DFT results

r2SCAN on r2SCAN+rVV10 geometries predicts that an unsupported (001) nanosheet comprising 6 cationic layers of m-ZrO2 (P21/c) (1 HF adsorbed on each surface per 27 Å² cell) (remark: not checked against measurements; sensitive to the arrangement of H) has a magnitude of the difference between its faces' vacuum levels of 0.00 eV.